alpha-FeNaO2, temperature: 300
functional: r2SCAN+U
remark: without scattering by spins
lattice thermal conductivity along the most conductive direction at 300 K (BTE, r2SCAN+U): 13.77 W m-1 K-1
orientation-averaged κph at 300 K with all elements monoisotopic (Boltzmann transport, r2SCAN with a Hubbard U correction): 11.68 W m-1 K-1
κph,a (300 K, r2SCAN+U BTE): 13.77 W m-1 K-1
lattice thermal conductivity along the b axis at 300 K (BTE, r2SCAN+U): 13.77 W m-1 K-1
r²SCAN+U Boltzmann transport lattice thermal conductivity κ_lat along [001] at 300 K: 7.43 W m-1 K-1